Simulation summary

Q: What does PW91 give for the (0001) surface of RuIr2 (space group P-3m1) (13.4 Å film)?
A: The near-Fermi-level density of states (DOS, window half-width ≈ 0.2 eV) is 1.093 states/eV per atom.